First-principles data

diamond cubic Si (Fd-3m), Br on Si's site by DFT (r2SCAN) → number of unpaired electrons in the +2 charge state 1, number of unpaired electrons in the +1 charge state 0.0, number of unpaired electrons in the 0 charge state 1, local magnetic moment on the Br atom in charge state +2, within its PAW sphere 0.05 Bohr magnetons, local magnetic moment on the Br atom in charge state 0, within its PAW sphere 0.06 Bohr magnetons